crystal & system & method & remark & result \\
\hline
3C-SiC (F-43m) with As on 1.56% of the C sites (7.6×10²⁰ cm⁻³) & periodic array of neutral dopants, at the undoped r2SCAN lattice, site symmetry -43m & DFT (r2SCAN) & not checked against measurements & mean nearest-neighbour distance of arsenic 2.190 Å; As offset from the regular lattice position 0.00 Å; mean undoped-host bond length at the substitution site 1.887 Å \\
4H polytype of SiC (P6₃mc) in which arsenic occupies 0.781% of the silicon sites (3.8×10²⁰ dopants per cm³) & periodic array of neutral dopants, site beside 4 C (quasi-cubic), at the undoped r2SCAN lattice, site symmetry 3m & DFT (r2SCAN) & not checked against measurements; another form is close in energy, and other methods may prefer it & mean nearest-neighbour distance of arsenic 1.927 Å; shortest bond length around As 1.927 Å; longest bond length around As 1.928 Å; As offset from the regular lattice position 0.01 Å; mean undoped-host bond length at the substitution site 1.885 Å; mean lattice strain Δa/a on cell relaxation 0.035 % \\
cubic SiC (3C, F-43m) with 3.7% of the silicon atoms replaced by arsenic (1.8×10²¹ cm⁻³) & periodic dopant array, charge state q = 0, cell fixed to the undoped r2SCAN lattice, local symmetry -43m & DFT (r2SCAN) & not checked against measurements & mean nearest-neighbour distance of arsenic 1.929 Å; As offset from the regular lattice position 0.00 Å; mean undoped-host bond length at the substitution site 1.887 Å \\